DFT results

When a bilayer of H-MoSTe (Te-Mo-S from the bottom) on H-MoSTe (S-Mo-Te from the bottom) in AbA BcB stacking (sites lettered from the bottom, anions in capitals) is calculated with HSE06 on r2SCAN+rVV10 geometries (remark: not checked against measurements), the E$_{VB}$(K) − E_(VB−1)(K) is 32 meV and the V$_{top}$ − V$_{bottom}$ (mean electrostatic potential at each layer's atoms) is -16.3 mV.